Simulation summary

[PBEsol + spin-orbit coupling] HP-LaPtSn: superconducting temperature at other mu star (0.10) = 0.00 K, superconducting temperature at other mu star (0.16) = 0.00 K